Task: estimate the optB88-vdW//rev-vdW-DF2 result for RuCp(CO) adsorbed on Ru(0001) (remark: the same calculation in rev-vdW-DF2 missed its lab check).
Answer: formation energy (against Ru(s), CH4(g), H2O(g) and H2(g)) 5.65 eV

Task: estimate the DD-PBE0 result for an interstitial H2O (molecular or as 2 OH) in amorphous InGaZnO4 quenched at 270 K/ps (at a site beside a void where it rests at charge 0 as two hydroxyls, with O bonded to Zn at 2.00 Å, Zn at 2.06 Å, Ga at 2.11 Å, and O bonded to Zn at 2.06 Å, In at 2.11 Å, Fermi level at the conduction band minimum, against water vapour) (remark: a learned potential made the glass; not checked against measurements, and a related check on crystals missed; without dispersion; one site in one model).
Answer: formation energy (charge 0) -1.15 eV

Q: What does r²SCAN+rVV10//rev-vdW-DF2 give for Al(CH3)2* on Mo(111) (remark: the same calculation in rev-vdW-DF2 missed its lab check)?
A: The formation energy (against Al(s), CH4(g) and H2(g)) is -1.33 eV.